According to r2SCAN meta-GGA, an In atom (neighbours O at 2.02, 2.12, 2.12, 2.20 and 2.43 Å; nearest metal In at 3.02 Å; 5.57 Å from the defect) at an O vacancy holding one H (charge 0; as H on metal; the missing O was bonded to 1 In, 1 Ga and 1 Zn; nearest metals Zn at 1.4 Å, Ga at 2.0 Å, In at 3.0 Å, In at 3.2 Å and Ga at 3.3 Å) in amorphous InGaZnO4 (cooled at 270 K/ps) (remark: not checked against measurements; a learned potential made the glass; it may ionize in a larger cell; this method's Ga and In couplings were 30 to 70% too small in two measured radicals; the isotropic part lacks core polarization; this form is never the stable one in HSE06) has an A_iso(¹¹⁵In) of 71.5 MHz, an A_min(¹¹⁵In) (hyperfine principal value of smallest magnitude) of 70.5 MHz, a principal hyperfine parameter A_ii of ¹¹⁵In (second largest in magnitude) of 70.7 MHz and a largest-magnitude eigenvalue of the In-115 hyperfine matrix of 73.4 MHz.